First-principles data

- TiO2 in non-crystalline form, reaction Ti-O + H2 → Ti-H + H-O of one molecule with one Ti-O bond, transition state for one 1.83 Å Ti–O bond chosen for a low TS energy, attacked Ti bonded to 6 O, leaving O bonded to 2 Ti with a bond angle of 146°: r2SCAN+rVV10 (remark: a learned potential made the glass; other bonds change too; reducing the cations instead may be far more favourable; the attacked bond doesn't fully break; a higher saddle may lie on the way) Bader charge of the attacked Ti 2.30 e, Bader charge of the leaving O -1.15 e, Bader charge of the molecule's attacking H -0.41 e, Bader charge of the transferred H 0.48 e